BLYP predicts that Mg₂LaCd₃ in Amm2 (remark: doubtful: it includes the strain energy of another functional's geometry) has a mixing energy relative to MgLa₂ and MgCd₂ in the I4/mmm structure of -135.2 meV atom⁻¹.

DFT (r2SCAN) gives MgLaCd in Cmcm (remark: doubtful: the cell and its end members may not have kept one structure) a mixing energy relative to MgLa₂ and MgCd₂ in the I4/mmm structure of -194.5 meV atom⁻¹.